r2SCAN+rVV10 predicts that hexagonal TlGa$_{2}$(BO$_{3}$)$_{3}$ [P-62c] has an energy of the next band above the CBM at the same k-point, relative to the CBM of 0.12 eV, a closest approach in energy of the top valence band to the next lower band around the VBM of 0.00 eV, a hole effective mass in the lightest direction of 2.63 m0, a magnitude of the exchange splitting of the valence band edge of 0.00 eV and a VB1–VB2 splitting at the VBM of 0.00 eV.
r2SCAN+rVV10 predicts that monoclinic CsKAgNbS$_{4}$ [C2/c] has an energy of the next band above the CBM at the same k-point, relative to the CBM of 0.07 eV, a closest approach in energy of the top valence band to the next lower band around the VBM of 0.00 eV, a hole effective mass in the lightest direction of 0.88 m0, a maximum eigenvalue of the hole effective-mass tensor of 42.57 m0, a magnitude of the exchange splitting of the valence band edge of 0.00 eV and a VB1–VB2 splitting at the VBM of 0.13 eV.
DFT (r2SCAN) gives monoclinic Ag$_{2}$ZnSiS$_{4}$ [Pc] an energy of the next band above the CBM at the same k-point, relative to the CBM of 1.11 eV, a closest approach in energy of the top valence band to the next lower band around the VBM of 0.19 eV, a hole effective mass in the lightest direction of 0.93 m0, a maximum eigenvalue of the hole effective-mass tensor of 1.64 m0, a magnitude of the exchange splitting of the valence band edge of 0.00 eV and a VB1–VB2 splitting at the VBM of 0.31 eV.
DFT (r2SCAN) predicts that Ge3SiO8 [P21/c] has an energy of the next band above the CBM at the same k-point, relative to the CBM of 2.40 eV, a closest approach in energy of the top valence band to the next lower band around the VBM of 0.30 eV, a hole effective mass in the lightest direction of 1.20 m0, a maximum eigenvalue of the hole effective-mass tensor of 1.89 m0, a magnitude of the exchange splitting of the valence band edge of 0.00 eV and a VB1–VB2 splitting at the VBM of 0.61 eV.
r2SCAN+rVV10 predicts that hexagonal Cd(OH)Cl [P6$_{3}$mc] has an energy of the next band above the CBM at the same k-point, relative to the CBM of 2.24 eV, a closest approach in energy of the top valence band to the next lower band around the VBM of 0.00 eV, a hole effective mass in the lightest direction of 1.84 m0, a maximum eigenvalue of the hole effective-mass tensor of 3.30 m0, a magnitude of the exchange splitting of the valence band edge of 0.00 eV and a VB1–VB2 splitting at the VBM of 0.00 eV.
r2SCAN+rVV10 gives InGeAsO6 [P312] an energy of the next band above the CBM at the same k-point, relative to the CBM of 4.05 eV, a closest approach in energy of the top valence band to the next lower band around the VBM of 0.04 eV, a hole effective mass in the lightest direction of 1.91 m0, a maximum eigenvalue of the hole effective-mass tensor of 12.84 m0, a magnitude of the exchange splitting of the valence band edge of 0.00 eV and a VB1–VB2 splitting at the VBM of 0.30 eV.
r2SCAN+rVV10 gives CaSnF6 [P-31c] an energy of the next band above the CBM at the same k-point, relative to the CBM of 1.08 eV, a closest approach in energy of the top valence band to the next lower band around the VBM of 0.00 eV, a hole effective mass in the lightest direction of 34.53 m0, a maximum eigenvalue of the hole effective-mass tensor of 44.42 m0, a magnitude of the exchange splitting of the valence band edge of 0.00 eV and a VB1–VB2 splitting at the VBM of 0.00 eV.
r2SCAN+rVV10 gives BeGa2O4 [R-3] an energy of the next band above the CBM at the same k-point, relative to the CBM of 2.64 eV, a closest approach in energy of the top valence band to the next lower band around the VBM of 0.00 eV, a hole effective mass in the lightest direction of 1.48 m0, a maximum eigenvalue of the hole effective-mass tensor of 47.79 m0, a magnitude of the exchange splitting of the valence band edge of 0.00 eV and a VB1–VB2 splitting at the VBM of 0.08 eV.